First-principles data

Ga2 Se1 Si1 [I-42d] by PBEsol+D3(BJ) → ΔEf -0.18 eV per atom
F6 Li1 Na1 Ti1 [P312] by DFT-r2SCAN → calculated electronic band gap 5.39 eV
Bi2 Cu1 O6 Ru1 [R3], at 4 GPa by DFT-PBEsol (remark: not the ground state) → magnetization M 0.24 μB per atom
Ga1 Mo1 Ta1 [I4mm] by DFT-PBEsol → bulk modulus B 204 GPa
Mn2 Ni1 Rh3 Sc2 [Fmmm] by DFT-r2SCAN → magnetization M 1.17 μB per atom
Ag1 F6 Na1 [R-3] by DFT-r2SCAN (remark: doubtful: two programs disagree under PBEsol) → birefringence Δn (ne − no) -0.018
Ag1 Cu2 P1 S4 [Pmn2_1], ε_biax = -1.6% in the (001) plane by DFT-HSE06 → calculated min. direct gap 2.662 eV
Ga1 Hf4 Pd1 [I422] by revTPSS → ΔEf -0.44 eV per atom
Br2 I4 Li2 Th1 [C2/m] by DFT-r2SCAN (remark: doubtful) → directional harmonic mean hole mass ⟨1/mh*⟩⁻¹ 1.548 m0
Br1 Hg2 I1 [P4_2cm], with the lattice vectors of Au2BrI by rVV10 → density of electronic states g(E) within roughly 0.2 eV on either side of the Fermi level 0.982 states/eV per atom
Re1 Se1 Te3 Ti1 [P3m1] by SOGGA → density of electronic states g(E) within roughly 0.2 eV on either side of the Fermi level 0.635 states/eV per atom
Br4 K2 Sn1 [C2/m] by optPBE-vdW (remark: doubtful: it relaxed to a cell whose proportions differ from the given one's by over 8%) → CBM effective mass 0.63 m0